First-principles data

Formula, Space group, System, Method, Remark, Result
SiBr2 on Si-terminated h-MoSi2(10-11), -, -, rev-vdW-DF2, "some starts fell apart, so it may be short-lived", "adsorption zero-point energy difference, adsorbed minus free state 0.04 eV; net Bader charge of the adsorbate -0.19 e; ΔΦ upon adsorption (1 adsorbate per 1.07 nm²) 0.22 eV; maximum harmonic vibrational wavenumber of the adsorbate 414 cm^-1"
amorphous SiO2 with 4.1 OH per nm², -, "reaction O-H* + HfCp(OMe)3 → O-Hf(C5H5)(OMe)2* + MeOH (HfCp(OMe)3 = (cyclopentadienyl)trimethoxohafnium), 1.45 nm² cell", ωB97M-V//r2SCAN+rVV10, not checked against measurements; one patch of a glass that a learned potential made; the slab has a lower form, energy of the adsorbed products relative to the separated reactants -1.81 eV; reaction energy from the separated reactants to the separated products -1.18 eV; reaction energy for desorption of the gaseous product 0.64 eV
rhombohedral yttrium oxyfluoride, R-3m, Mo in an interstitial position (Mo_i), DD-RSH-CAM, a lower state may be missing; less sure for a partly filled d or f shell; the carriers may be the host's own; a charge may not be stable; the host's gap may be too wide; this method missed its lab check, (5+/4+) thermodynamic transition level above the valence band edge 2.25 eV; (5+/4+) thermodynamic transition level below the conduction band edge 6.28 eV
a-SiO2/(010) β-Ga2O3 heterostructure, -, Ga atom (bonded to 5 O at 1.77 to 2.02 Å; 0.5 Å into the amorphous SiO2 from the interface) in a stack, PBEsol ΔSCF on HSE06 geometries, atoms' shifts narrowly missed their lab check; one small model of the interface; includes this model's interface dipole, Ga 2p core-electron binding energy (CEBE) minus its mean inside the β-Ga2O3 0.87 eV; initial-state part of the Ga 2p shift (relative to the mean line inside the β-Ga2O3) 0.55 eV; final-state (screening) part of the Ga 2p shift (relative to the mean line inside the β-Ga2O3) 0.32 eV
gaseous TiF4(NH3)⁺, -, "doublet, in loosely held pieces, cation of: amminetetrafluorotitanium", ωB97X-D3(BJ), -, zero-point vibrational energy (ZPVE) 1.196 eV
3R-zirconium dichloride, -, -, RPBE//rev-vdW-DF2, not checked against measurements, "formation free energy at 200 °C including harmonic vibrational contributions, with solid Zr and Cl2 gas at 1 bar as reference states -1.243 eV per atom; formation free energy at 300 °C including harmonic vibrational contributions, with solid Zr and Cl2 gas at 1 bar as reference states -1.183 eV per atom; formation free energy at 400 °C including harmonic vibrational contributions, with solid Zr and Cl2 gas at 1 bar as reference states -1.124 eV per atom"
N-doped Pca2₁ Hf0.5Zr0.5O2 with N substituting on 9.38% of the anion sublattice and compensating O vacancies on 4.69% of O sites, -, "fully relaxed, one Hf16Zr16O55N6 special quasirandom structure (SQS), single-domain, x_1 along the long axis and x_3 along P, with P referenced to fluorite", HSE06, not checked against measurements; the polar phase is strongly distorted; a more distorted form of the stress-free polar phase is lower, elastic modulus C44 74 GPa; elastic modulus C55 69 GPa; elastic modulus C66 100 GPa
bare amorphous InGaZnO4, -, "surface In atom (bonded to 3 O, and to Ru of the adsorbate; 0.7 Å below the adsorbate-free surface's top heavy atom) beside intact adsorbed RuCp2, coverage 0.86 per nm²", PBEsol ΔSCF on r2SCAN+rVV10 geometries, "its lab check passed, but had no case like this; one small patch, and a learned potential made the glass; its calibration, in a metal, may not carry over; a bond of the surface opens", "E_B(In 3d5/2) (adsorbate-free surface E_vac = 0, calibrated to one experimental line) 449.89 eV"